Computed values

atom of phosphorus in place of silicon at the coincidence boundary between the Si-terminated (111) face of CoSi₂ and (0001)-oriented β-Si₃N₄, one solute per 0.49 nm² of interface, lattice-matched at 4:1 surface cells with a 0° twist, mismatch strain of -1.2% and -1.2% taken up by Si₃N₄
functional: RPBE
remark: not checked against measurements; an idealized interface, with no sites tried inside the Si3N4
segregation energy at the most stable site, relative to a substitutional site in bulk CoSi₂ (negative = favorable segregation): 0.02 eV

homogeneous gas-phase protolytic reaction between SiH(CH₃)₃ and HCOOH producing SiH(CH₃)₂(OCHO) and CH₄
functional: CCSD(T)//ωB97X-D3(BJ)
remark: the same calculation in ωB97M-V missed its lab check on activation energies
ΔH‡(298 K) relative to separated reactants on the singlet surface: 165.9 kJ/mol

aqueous species Ni(C₆H₆NO₆)(H₂O)₂⁻, octahedral, triplet, ligand bound by 1 amine N and 3 carboxyl O; ligand, in any protonation state: nitrilotriacetate
functional: B3LYP-D4/C-PCM with no outer waters
O–H bond length of the H with the most positive partial charge: 0.971 angstrom
ZPVE: 474.7 kJ/mol
CN_Ni: 6

gaseous PH(CF3)⁻, singlet, anion of: hydrido(trifluoromethyl)phosphorus
functional: ωB97X-D3(BJ)
P–H interatomic distance: 1.425 angstrom
P–C interatomic distance: 1.850 angstrom
bond angle ∠(C–P–H): 91 deg

SiH₃N(C(CH₃)(NCH(CH₃)₂))(CH(CH₃)₂) on a CoSi(100) surface with Co and Si atoms in its terminating layer
functional: detailed balance with unit sticking on optB88-vdW//rev-vdW-DF2
remark: the same calculation in rev-vdW-DF2 missed its lab check on binding energies; some starts fell apart, so it may be short-lived
log10(kd/s⁻¹) for desorption at 200 °C: -6.0
log10(kd/s⁻¹) for desorption at 300 °C: -1.5
log10(kd/s⁻¹) for desorption at 400 °C: 1.7

amorphous-phase Si₃N₄, one He atom, bottleneck geometry for a single cell: centre to nearest atom of the empty glass 1.39 Å, ring composition 4 Si and 4 N, shortest guest–glass separation He···N 2.04 Å
functional: transition-state theory on r2SCAN+rVV10
remark: not checked against measurements; a learned potential made the glass; uncertain by an order of magnitude or more; a real film may be far more permeable
decimal logarithm of the permeability P (mol m⁻¹ s⁻¹ Pa⁻¹) of that simulation cell in the dilute-gas limit at 25 °C: -51.8
decimal logarithm of the permeability P (mol m⁻¹ s⁻¹ Pa⁻¹) of that simulation cell in the dilute-gas limit at 200 °C: -37.7
decimal logarithm of the permeability P (mol m⁻¹ s⁻¹ Pa⁻¹) of that simulation cell in the dilute-gas limit at 400 °C: -30.5
decimal logarithm of the permeability P (mol m⁻¹ s⁻¹ Pa⁻¹) of that simulation cell in the dilute-gas limit at 900 °C: -23.3

amorphous In-Zn oxide (In:Zn = 2:1), O atom (bonded to 3 In and 1 Zn; 3.53 Å from the defect) at interstitial H (charge +1; as a hydroxyl; nearest metals Zn at 2.3 Å, In at 2.6 Å, In at 2.6 Å, Zn at 2.6 Å and In at 2.9 Å)
functional: HSE06 on r2SCAN geometries
remark: such values missed their lab check; a learned potential made the glass
electric quadrupole coupling constant C_Q of the O-17 nucleus: 2.52 MHz

one Au atom on free-standing pristine monolayer InSe
functional: RPBE on r2SCAN+rVV10 geometries
remark: not checked against measurements; may not be converged
cross-layer diffusion barrier from the global-minimum site: 1.69 eV

clean RuAl(110) slab, reacted TiBr4 (split into Br3Ti (on Al and Ru) and Br (on Ru)), surface coverage 1.00 nm⁻²
functional: r2SCAN on r2SCAN+rVV10 geometries
remark: other products may be lower
surface work function in the presence of the adsorbate: 4.72 eV

amorphous mixed oxide of indium, gallium and zinc in the atomic proportions 3:1:2, O atom (bonded to 2 In and 2 Zn; 2.97 Å from the defect) at interstitial H (charge +1; as a hydroxyl; nearest metals Zn at 2.3 Å, Zn at 2.3 Å, In at 2.6 Å, In at 2.9 Å and In at 3.0 Å)
functional: r²SCAN
remark: such values missed their lab check; a learned potential made the glass
electric quadrupole coupling constant C_Q of the O-17 nucleus: -2.10 MHz
electric field gradient asymmetry parameter: 0.49

InGaZnO₄ with an amorphous structure, O atom (bonded to 3 In and 1 Zn; 2.62 Å from the defect) at interstitial H (charge -1; as H on metal; nearest metals Ga at 1.6 Å, In at 2.1 Å, In at 2.7 Å, Zn at 3.3 Å and In at 3.4 Å)
functional: LAK on r2SCAN geometries
remark: such values missed their lab check; a learned potential made the glass; usually not the lowest form at this charge
electric quadrupole coupling constant C_Q of the O-17 nucleus: 2.58 MHz

monoclinic HfO₂, Mg_Hf-C_O, charge +2, at a 3-fold site of O, C1 symmetry, local vibrational mode: the highest of 3, mainly a stretch of O-C
functional: PBEsol at r2SCAN's lattice
remark: its lab check passed, but had no case like this
harm. freq.: 1252 cm^-1

amorphous In-Zn-O with In:Zn = 1:1, O atom (bonded to 2 In and 2 Zn at 2.04 to 2.10 Å), defect-free, melt-quenched sample 4
functional: LAK on r2SCAN geometries
remark: such values missed their lab check; a learned potential made the glass; the sign means little, as η is near 1
electric quadrupole coupling constant C_Q of the O-17 nucleus: 2.80 MHz

amorphous mixed oxide of indium, gallium and zinc in the atomic proportions 1:3:6, Zn atom (neighbours O at 1.84, 1.89 and 1.91 Å; nearest metal Zn at 2.97 Å; 4.65 Å from the defect) at an O vacancy (charge +1; the missing O was bonded to 1 Ga and 3 Zn; nearest metals Zn at 1.8 Å, Ga at 1.8 Å, Zn at 2.4 Å, Zn at 2.7 Å and Zn at 3.3 Å)
functional: LAK on r2SCAN geometries
remark: not checked against measurements; a learned potential made the glass; the isotropic part lacks core polarization; this form is never the stable one in HSE06
⁶⁷Zn Fermi contact coupling constant: 13.9 MHz
⁶⁷Zn hyperfine coupling Axx (smallest-magnitude principal value): 12.6 MHz
⁶⁷Zn hyperfine tensor eigenvalue of second-largest magnitude: 13.7 MHz
principal ⁶⁷Zn hyperfine coupling constant of largest magnitude: 15.4 MHz

amorphous In-Ga-O with In:Ga = 3:1, interstitial H (charge +1)
functional: r²SCAN
remark: not checked against measurements; a learned potential made the glass; without the cell's charged background, about 0.2 eV higher per unit of positive charge; with the core hole its sign may differ; some sites aren't minima in HSE06; some sites include a lasting rearrangement of the glass
O 1s core-level shift ΔEB in the initial-state approximation, averaged over O within 4 Å of the defect excluding hydroxyl groups and referenced to those atoms without the defect (mean value for 16 sites): 0.09 eV
initial-state O 1s binding energy shift (averaged over non-hydroxyl O within 4 Å of the defect, relative to the same atoms in the defect-free structure, minimum of 16 sites): -0.02 eV
initial-state O 1s ⟨EB(with defect) − EB(without defect)⟩ over the same non-OH O atoms within 4 Å of the defect (maximum of 16 sites): 0.17 eV

clean (0001) surface of ruthenium, band of the symmetric N-H stretch of NH2 bonded to N and Ru (one mode per cell) at the reacting site after the step N2H4 → NHNH2* + H* (N2H4 dissociates at a bond to H), computational cell 1.0 nm² in area
functional: GGA-PBEsol
remark: the product may have lower forms
mean bond length ⟨r⟩ of the stretching bonds: 1.031 angstrom

gas-phase reaction Si2Cl6 + HF → Si(SiCl3)FCl2 + HCl
functional: transition-state theory on ωB97M(2)//PBE0-D3(BJ)
remark: not checked against measurements; the barrier from the reactants' complex may be much higher
log10 of the pseudo-first-order rate constant in s⁻¹ at 100 Pa of co-reactant and 200 °C: -8.8
log10 of the pseudo-first-order rate constant in s⁻¹ at 100 Pa of co-reactant and 300 °C: -6.7
log10 of the pseudo-first-order rate constant in s⁻¹ at 100 Pa of co-reactant and 400 °C: -5.2

calcium monovacancy on the mixed calcium–silicon termination of CrB-type CaSi(001), ideal, unreconstructed surface
functional: RPBE + transition-state theory with r2SCAN vibrations
remark: the same calculation in r2SCAN missed its lab check on pure metals' adatoms; its lowest form is Si vacancy plus Si on Ca's site; a lower path may exist; may not be converged with the cell's size; this ideal face wouldn't be stable in equilibrium
decimal logarithm of the thickness-weighted surface mass diffusivity δD in cm³/s at 100 °C, across [100], in the stoichiometric crystal: -50.1
decimal logarithm of the thickness-weighted surface mass diffusivity δD in cm³/s at 300 °C, across [100], in the stoichiometric crystal: -35.6
decimal logarithm of the thickness-weighted surface mass diffusivity δD in cm³/s at 400 °C, across [100], in the stoichiometric crystal: -31.6

Ti₅Si₃ in P6₃/mcm, hexagonal, vacancy-assisted W migration, at a Ti lattice site with a paired Ti vacancy, rich limits bounded by the pure elements or by spontaneously forming vacancies, no competing compounds included
functional: r²SCAN
remark: this method missed its lab check; diffusion in real samples may be far faster
activation energy of diffusion with equilibrium vacancies, Ti-rich: 6.01 eV
activation energy of diffusion with equilibrium vacancies, Si-rich: 4.71 eV

bare Rh(111), surface Rh atom (bonded to 9 Rh, and to Al of the adsorbate; level with the adsorbate-free surface's top heavy atom) beside reacted AlMe2Cl (split into CH3AlCl (on Rh) and CH3 (on Rh)), coverage 1.01 per nm²
functional: r2SCAN on r2SCAN+rVV10 geometries
remark: other products may be lower
ground-state QTAIM charge of Rh: -0.54 e
final-state partial charge on Rh from Bader analysis, including the charge of the core hole: -0.57 e

wurtzite BeO in P63mc, F on O's site
functional: r2SCAN with HSE06 band edges
remark: the carriers may be the host's own; the host's gap may be too narrow; the carriers probably lie mostly on the host's atoms; this method missed its lab check
(+1/−1) level relative to the valence band maximum: 7.98 eV
(+1/−1) level's depth below the conduction band minimum: 1.59 eV

rutile cell of 8 TiO₂ formula units with 2 Ti replaced with Al and 1 O atom removed, lowest-energy configuration found, (101) film coherently strained to IrO₂, space group P1
functional: r2SCAN+rVV10
remark: not checked against measurements
E(strained) − E(stress-free): 3.5 meV per formula unit
average in-plane stress (tensile positive): 0.3 GPa
in-plane strain imposed via the basal lattice parameter (positive = tensile): -1.32 %
εin-plane imposed through lattice constant c (tensile strain positive): 7.01 %

*CH₃CNHCH₃ → *CH₃CNHCH₂ + *H over Ir(111)
functional: rev-vdW-DF2
d(C–H) at the transition state for the bond being cleaved: 1.42 angstrom
magnitude of the imaginary frequency at the transition state in the rigid-slab approximation: 780 cm^-1
total net Bader charge of the adsorbed species in the TS geometry: 0.21 e
zero-point energy contribution to the forward activation barrier: -0.16 eV

gas-phase DI channel e⁻ + BFBr₂ → 2e⁻ + BBr₂⁺ + F
functional: B2GP-PLYP-D3(BJ)//ωB97X-D3(BJ)
remark: not checked against measurements
thermochemical reaction threshold ΔE(0 K): 14.02 eV